Crystal, Symmetry, Method, Volume [Å³ per atom]
La2CuAl7, P4mm, DFT (r2SCAN), 20
Lu2Rh3Ge, R-3m, DFT (r2SCAN), 17